First-principles data

At the PBEsol level, K2SCl4Br2 (space group I4/m) shows a CBM effective mass of 0.47 mₑ. According to r2SCAN+SOC, CsKAuAs (space group Ama2) has a CBM effective mass of 0.67 mₑ. According to r2SCAN, SrHgF4 (space group P4/mmm) has a CBM effective mass of 0.52 mₑ. At the HSE06 level, Mg2SnPbPAs3 (space group P1) shows a CBM effective mass of 0.09 mₑ. At the PBEsol level, BaCaAg2Te2F2 (space group P4mm) shows a CBM effective mass of 0.22 mₑ. At the HSE06 level, strontium arsenide (space group P-3m1) (remark: doubtful: it relaxed to a cell whose proportions differ from the given one's by over 8%) shows a CBM effective mass of 0.17 mₑ. According to PBEsol, LiSc2BiO6 (space group R3) has a CBM effective mass of 0.72 mₑ. According to TM, LiHfRhSi (space group F-43m) (remark: doubtful) has a CBM effective mass of 1.19 mₑ. According to AK13, GaTaO4 (space group C2/m) has a CBM effective mass of 1.69 mₑ. At the HSE06 level, Ge2BiSbTe5 (space group Cm) shows a CBM effective mass of 0.09 mₑ. According to TASK, Sr3ZnO4 (space group I-42m) has a CBM effective mass of 0.49 mₑ. According to mBJ, NaLiLaYTe4 (space group P2/m) (remark: doubtful) has a CBM effective mass of 0.65 mₑ.